Calculated properties

At the r2SCAN+rVV10 on rescaled PBEsol geometries level, the open step (edge ∥ [11$\bar{2}$]) on the (111) surface (Ti termination) of TiN in Fm$\bar{3}$m (unreconstructed, step height one layer, (153) vicinal with 4.5 Å terraces, most stable edge termination (PBEsol, chemical potentials midway between pure-element limits), minimum-coordination atom Ti with 3 neighbours, 1 extra N atom per period beyond the crystal and its terraces) (remark: run without spin, though a magnetic state lies lower; such dipoles came out smaller than the few measured ones) shows a step dipole moment per repeat unit (positive when it reduces the work function) of 1.038 D.
At the RPBE//rev-vdW-DF2 level, the surface reaction SiH$_{2}$I$_{2}$(a) → SiHI$_{2}$(a) + H(a) on the Si termination of TaSi$_{2}$(10$\bar{1}$2) in the presence of 11.8 preadsorbed Si atoms per nm² (slab cell with a surface area of 1.53 nm²) shows a reverse barrier referenced to the products adsorbed separately of 1.67 eV and an apparent activation barrier, referenced to the gas-phase reactant of 0.68 eV.
At the ωB97M-V/SMD//B3LYP-D4 level, the transition state in the aqueous cleavage of the Si-O bond of Si(C2H5)(CH3)2-OSiH3 (a cluster model of a silylated oxide or low-k film) by HF with H3O⁺ (3 further explicit waters, etchant at 1 mol/L, its parts already together, direct path with no adduct; at this point: Si-F forms, Si-O breaks and 3 H transfers) shows a Si(central)–O(leaving) Wiberg index of 0.41, an intrinsic atomic orbital (IAO) charge on the Si center of 1.51 e, an IAO charge q(O) of the leaving atom of -0.85 e and a bond order (Wiberg) of the nascent Si–F bond of 0.20.
At the r2SCAN-D4//ωB97X-D3(BJ) level, the product complex of the gas-phase protolysis Mo((CH3)3CN)2(N(CH3)2)2 + H2O2 → Mo((CH3)3CN)2(N(CH3)2)(OOH) + HN(CH3)2 (multiplicity: singlet) (remark: not checked against measurements) shows an enthalpy minus the summed enthalpies of the isolated reactants, all at 298 K of -104.5 kJ/mol.
At the r2SCAN + one-dimensional multiphonon theory with HSE06 coupling level, a N substitutional on O paired with a Sn substitutional on Ga in InGaZnO$_{4}$ in P2/m (cation-ordered structure, O site coordinated by 2 Ga + 2 Zn, average distance 2.03 Å, total magnetic moment 1 μB for q = +1 and 0 μB for q = 0, metastable configuration for q = 0) (remark: other routes probably dominate; depends on where the coupling is taken; such values missed their lab check badly, and real capture can be far faster) shows an electron capture cross section by direct multiphonon emission at 300 K for the defect in charge state +1 of 8.4e-15 cm².
According to r2SCAN on HSE06 geometries, Ga on Al's site next to N on O's site in α-Al2O3 in R-3c (charge 0, spin 1/2, about C1 symmetry, nucleus: N with 1 Ga at 1.89 Å and 3 Al at 1.89 to 2.03 Å, part of the defect and with the most spin) has a ¹⁴N nuclear quadrupole coupling constant of 5.75 MHz and a Voronoi atomic spin population ρ of 0.797 electrons.
According to r2SCAN+rVV10, Bi3 cluster on Ir(111) (lowest-energy isomer identified, without surface reaction) (remark: this method missed its lab check) has an average adatom–adatom binding energy per atom of the cluster, isolated-adatom reference (positive = attractive) of -0.10 eV, a detachment energy of one atom to an isolated adatom of -0.20 eV and an E$_{b}$ = (E$_{slab}$ + n E$_{atom}$ − E$_{cluster}$/slab)/n of 4.29 eV.
According to DFT-HSE06, a Fe substitutional on Ga paired with a Ge substitutional on Ga in wurtzite GaN in P6$_{3}$mc (M$_{tot}$ = 5 μ_B at q = +1, M$_{tot}$ = 4 μ_B at q = 0) (remark: such energies were too low in their lab check) has a vertical emission energy for radiative electron capture at charge state +1 of 0.49 eV, a vertical excitation energy from the defect level to the CBM, initial charge state 0 of 1.57 eV, a photon energy of vertical emission on hole capture at charge 0, if radiative of 1.65 eV and a vertical photoionization energy for hole emission from charge state +1 of 2.73 eV.
According to DFT-HSE06, an O vacancy with added 2 H near the interface of Al2O3 on Ge(001) (0.4 Å into the amorphous Al2O3 from interface 1, the upper (001) face of Ge against Al2O3) (remark: one site in one model; a metastable level; includes a wider rearrangement of the stack; its rebonding leaves an atom further out short of a bond; this method missed its lab check) has an energy of the +2/+1 charge transition level above the valence-band maximum of germanium of 0.15 eV.
According to DFT-HSE06, Sc on Hf's site next to Sc on Hf's site in HfO2 in Pca21 (in its lowest form at each charge) (remark: the pair may not be bound; not checked against measurements) has a ΔV$_{rel}$ (q = -2, E$_{F}$ = E$_{V}$) of 2.2 Å^3, a relaxation volume in charge state -2 with the Fermi level at the conduction band minimum of -0.6 Å^3, a strain derivative of the defect formation energy, dE_f/dε, for biaxial tension in the (001) plane, q = -2, E$_{F}$ at the VBM of -19 meV/% and a formation energy change per unit tensile strain under [100] uniaxial stress, q = -2, E$_{F}$ at the valence band maximum of 38 meV/%.
At the DD-PBE0 on HSE06 geometries level, a Ca substitutional on Al paired with a N vacancy defect in wurtzite AlN in P6$_{3}$mc (charge +1, spin 1/2, about Cs symmetry, nucleus: Al with 3 N at 1.82 to 1.84 Å, 3.75 Å from the atom with the most spin) (remark: the isotropic part lacks core polarization) shows an isotropic component of the aluminum-27 hyperfine interaction of -7.15 MHz and an axial part b of the aluminum-27 hyperfine interaction (A∥ = A$_{iso}$ + 2b) of 2.27 MHz.
According to LAK on r2SCAN geometries, a Ga atom (with a share of the trapped electrons; neighbours O at 1.84, 1.97 and 1.98 Å; nearest metal Zn at 2.65 Å; 1.62 Å from the defect) at an O vacancy (charge 0; the missing O was bonded to 1 Ga and 3 Zn; nearest metals Zn at 1.6 Å, Ga at 1.6 Å, Zn at 1.8 Å, Ga at 3.0 Å and Zn at 3.0 Å) in amorphous GaZnO_x (Ga/Zn = 1/1) (remark: such values missed their lab check; a learned potential made the glass) has a ⁷¹Ga quadrupolar coupling constant C_Q of -24.6 MHz and a η$_{Q}$ of 0.57.
At the G0W0@ωB97X-D3(BJ)//ωB97X-D3(BJ) level, gaseous AlH(SiMe3) (name: hydrido(trimethylsilyl)aluminium) (remark: not checked against measurements) shows an ionization energy of occupied level 1, counted from the highest, degenerate levels grouped of 7.1 eV, an ionization energy of occupied level 2, counted from the highest, degenerate levels grouped of 9.1 eV, an ionization energy of occupied level 3, counted from the highest, degenerate levels grouped of 9.6 eV, an ionization energy of occupied level 4, counted from the highest, degenerate levels grouped of 11.0 eV, an ionization energy of occupied level 5, counted from the highest, degenerate levels grouped of 12.6 eV and an ionization energy of occupied level 6, counted from the highest, degenerate levels grouped of 13.1 eV.
According to ωB97M-V/SMD//B3LYP-D4, the aqueous cleavage of the Sc-N bond of Sc(OH)2(H2O)-NHSc(OH)2(H2O) (a cluster model of ScN) by HF (3 further explicit waters, etchant at 1 mol/L, a path on which the metal first binds the new group) (remark: this method missed its lab check; includes the metal's uptake of water; the metal may hold too few waters; forms with a further bridge, which can be much lower, were left out) has an electronic energy of transition state 1 (scandium–fluorine bond formation) referenced to the infinitely separated reactants of -157.1 kJ/mol and a ΔE(TS2, Sc–N cleavage + H transfer) vs. separated reactants of -155.1 kJ/mol.
At the HSE06 ΔSCF on r2SCAN geometries level, an Au substitutional on Ti in antiferrodistortive SrTiO$_{3}$ (charge -3, atom: Sr with 10 O at 2.54 to 3.13 Å and 1 Au at 2.89 Å, 2.9 Å from the defect) (remark: such values missed their lab check, which had only other elements) shows a binding-energy shift of the Sr 3d photoemission peak from its position in the defect-free material of -0.37 eV.
At the r2SCAN + one-dimensional multiphonon theory with HSE06 coupling level, an O vacancy defect in α-SnO (M$_{tot}$ = 0 μ_B at q = +2, M$_{tot}$ = 1 μ_B at q = +1) (remark: one charge is never the lowest (negative U); the carrier changes its orbital on the way; near or past the s-wave limit, so it only shows fast capture; such values missed their lab check badly, and real capture can be far faster) shows an electron capture cross section by direct multiphonon emission at 300 K for the defect in charge state +2 of 1.9e-13 cm².
According to PBEsol on HSE06 geometries, a substitutional Au atom paired with a substitutional Sb atom in diamond cubic Si (charge -1, spin 1/2, about Cs symmetry, nucleus: Si with 3 Si at 2.32 to 2.33 Å and 1 Au at 2.35 Å, 2.35 Å from the atom with the most spin) has a Voronoi atomic spin population ρ of 0.019 electrons.
At the transition-state theory with Eckart tunneling on ωB97M-V//ωB97X-D3(BJ) (ωB97X-V for some structures) level, the gas-phase reaction Mo(MeCp)(CO)2(NO) + Si(NH2)4 → Mo(NHSi(NH2)3)(CO)2(NO) + MeCpH (second reactant: a molecular model of an amino group; surface modeled: silicon nitride; MeCpH: 1-methylcyclopentadiene) (remark: not checked against measurements; another of the model's groups binds in the highest saddle, which may lie too low) shows a log10 of the reaction efficiency k/k$_{coll}$ at 100 °C in the high-pressure limit of -21.6, a log10 of the reaction efficiency k/k$_{coll}$ at 200 °C in the high-pressure limit of -18.5, a log10 of the reaction efficiency k/k$_{coll}$ at 300 °C in the high-pressure limit of -16.5 and a log10 of the reaction efficiency k/k$_{coll}$ at 400 °C in the high-pressure limit of -15.0.
At the harmonic transition-state theory on optB88-vdW//rev-vdW-DF2 level, CH$_{3}$CH(CH$_{3}$)NCCH$_{3}$* dissociating to CH$_{3}$CH(CH$_{3}$)NCCH$_{2}$* + H* on Al/Cu-terminated η2-CuAl(001) (b < c < a) (remark: the same calculation in rev-vdW-DF2 missed its lab check on barriers) shows a log10 of the forward rate coefficient in s⁻¹ at 200 °C of 2.8, a log10 of the forward rate coefficient in s⁻¹ at 300 °C of 4.5, a log10 of the forward rate coefficient in s⁻¹ at 400 °C of 5.7 and a lg(k$_{rev}$/s⁻¹) at 300 °C, site-normalised, unit coverages of 4.7.
According to HISS, N substituting for O near the a-Al$_{2}$O$_{3}$/a-In$_{3}$GaZn$_{2}$O$_{8}$ interface (site in the amorphous Al$_{2}$O$_{3}$ film, 5.3 Å off interface 1, CN = 4 (Al)) (remark: one site in one model; shallow levels aren't counted) has an energetically favored charge state with the Fermi level at the top of the valence band of amorphous In$_{3}$GaZn$_{2}$O$_{8}$ of 1 e and a stable defect charge for the Fermi level at the bottom of the conduction band of amorphous In$_{3}$GaZn$_{2}$O$_{8}$ of -1 e.
At the r2SCAN+rVV10//rev-vdW-DF2 level, (CH₃)₂NNH₂(a) → CH₃N(CH₂)NH₂(a) + H(a) on Ru(0001) precovered with 1.3 2,4-dimethylpentadienyl/nm² (1.59 nm² cell, dmpd: 2,4-dimethylpentadienyl) (remark: the same calculation in rev-vdW-DF2 missed its lab check on clean surfaces' barriers) shows an activation energy (E$_{a}$) relative to the adsorbed reactant state of 0.62 eV.
According to HISS, a substitutional fluorine impurity (F_O) in amorphous In-Ga-Zn-O of composition In:Ga:Zn = 1:3:2 (O site with Ga–O = 1.85 Å and In–O = 2.09, 2.09 Å before defect formation) (remark: a learned potential made the glass; not checked against measurements; one site in one model) has a Fermi level, counted upwards from the conduction band minimum, at which the ion takes two electrons and parts into a neutral O vacancy and a distant ion (charge +1) of -0.01 eV.
According to r2SCAN+rVV10, the reaction Si-O + HBr → Si-Br + H-O of one molecule with one Si-O bond in non-crystalline SiO$_{2}$ of normal mass density from a bond-switching simulation (single typical site: bond length 1.6 Å, Si under attack with 4 O neighbors, departing O with 2 Si neighbors and a bond angle of 147°) (remark: the glass is a bond-switching model) has a zero-point energy correction to the pre-reaction complex energy (relative to the free gas and the empty glass) of 0.05 eV.
At the PBE0-D3(BJ)/SMD//B3LYP-D4 level, NH$_{2}$O⁻ attack in aqueous solution that breaks the Si–Si bond of SiHF-Si on a (100)-type edge of a ten-atom silicon cage passivated with hydrogen (with 3 extra explicit water molecules and 1 M etchant, via an associative route) (remark: this method missed its lab check; another path, with a much lower barrier, may be taken instead) shows a Gibbs energy of activation at 25 °C taken as the largest increase from the reactants or any preceding minimum of 47.0 kJ/mol and a log10 of the Eyring rate constant per bond (s⁻¹) at 25 °C and 1 M etchant of 4.6.